Q: What does r2SCAN ΔSCF on r2SCAN+rVV10 geometries give for a C atom (bonded to 3 H and C) of intact adsorbed acetic acid on O-precovered Ru(0001) (0.25 ML, hcp sites, 2×2) (coverage 0.99 per nm²) (remark: the hole is probably overscreened in this small cell)?
A: The binding energy E_b of the carbon 1s level with respect to the Fermi energy after calibration to one experimental line is 285.69 eV.